First-principles data

1. Sc2AlN3 (Immm), on the lattice of Sc2GaN3: PBE wavenumber of the lowest-lying optical phonon at the Brillouin zone centre (negative if imaginary) -106.9 cm-1, mean clamped-ion dielectric constant 9.156, mean long-wavelength refractive index 3.026
2. 1T-PdTe₂, at 2 GPa: PBEsol wavenumber of the lowest-lying optical phonon at the Brillouin zone centre (negative if imaginary) 83.01 cm-1
3. WS2, sheet, +1.6% biaxial strain in its plane: r2SCAN wavenumber of the lowest-lying optical phonon at the Brillouin zone centre (negative if imaginary) 289.6 cm-1
4. MnFe2Ni9 (Cmmm): PET-OMat-S (machine-learned potential) wavenumber of the lowest-lying optical phonon at the Brillouin zone centre (negative if imaginary) 106.1 cm-1
5. ordered Si₀.₅Ge₀.₅ (P-3m1), +1.6% biaxial strain in the (11-20) plane: PBE wavenumber of the lowest-lying optical phonon at the Brillouin zone centre (negative if imaginary) 80.86 cm-1
6. Cu₂AlGaO₄ (P-3m1): PBEsol wavenumber of the lowest-lying optical phonon at the Brillouin zone centre (negative if imaginary) 60.94 cm-1
7. ordered Sn₀.₂Si₀.₈C (P3m1): PBEsol wavenumber of the lowest-lying optical phonon at the Brillouin zone centre (negative if imaginary) 100.4 cm-1, mean clamped-ion dielectric constant 7.675, mean long-wavelength refractive index 2.770, birefringence n_∥ − n_⊥ relative to the optic axis 0.104
8. AgLiClBr (P3m1): PBE+D3(BJ) wavenumber of the lowest-lying optical phonon at the Brillouin zone centre (negative if imaginary) 25.95 cm-1